- AsSbSe glass (atomic ratio As:Sb:Se = 18:24:58): r²SCAN+rVV10 (remark: a learned potential made the glass) mass density (ρ) 4.87 g/cm3
- GeTeSe glass (atomic ratio Ge:Te:Se = 48:12:40): r²SCAN+rVV10 (remark: a learned potential made the glass) mass density (ρ) 4.89 g/cm3